1. ordered Sc0.6In0.4N in I4/mmm, tetragonal: PBEsol (remark: doubtful: the gap is so narrow that the bands may be inverted) orientationally averaged effective hole mass (harmonic average) 0.476 m₀